According to HSE06-D3(BJ)//r2SCAN+rVV10, the reaction Zn(dmae)2* + 2 H* (on O) → Zn vacancy holding 2 H + Zn(dmae)2(g) (dmae = 2-dimethylaminoethoxide) at a top Zn atom (originally bonded to 3 O) on bare wurtzite ZnO(10-10) (1.34 nm² cell) (remark: not checked against measurements; crowded by its periodic images) has a desorption energy of the etch product of 4.65 eV.